crystal	space group	functional	states at the Fermi level per eV per atom of its element (Sc 3d)	states at the Fermi level per eV per atom of its element (Pt 5d)	states at the Fermi level per eV per atom of its element (Ga 4s)	states at the Fermi level per eV per atom of its element (Ga 4p)
ScMgPtGa	F-43m, cubic	r2SCAN	0.78	0.28	0.047	0.38